Simulation summary

Q: What does HISS give for KPbP [P63mc]?
A: The calculated widest band gap in the vicinity of the Fermi level is 1.148 eV and the calculated energy separation between the highest filled and lowest empty states is 1.148 eV.